formula	symmetry	system	method	result
Cd$_3$STe$_2$	Imm2	-1% biaxial strain in the (001) plane	HSE06	volume 32 Å3/atom
HfNb$_2$Pt	P4$_2$/mmc	-	PBEsol	D(E) averaged from about 0.2 eV below to about 0.2 eV above E$_F$ 0.718 states/eV per atom; isotropic shear modulus μ (Hill approximation) 93.38 GPa; E$_{VRH}$ 242.7 GPa; second-order elastic constant C$_{11}$ 395.7 GPa; second-order elastic constant C$_{12}$ 125.8 GPa; second-order elastic constant C$_{13}$ 104.0 GPa